DFT results

rev-vdW-DF2 gives Ga(CH3)3 adsorbed on the clean TiC(100) surface (coverage 0.82 per nm², intact) (remark: at best metastable, as a reacted form is lower in r2SCAN+rVV10) a shortest Ga(adsorbate)-C(surface) bond length of 2.15 angstrom.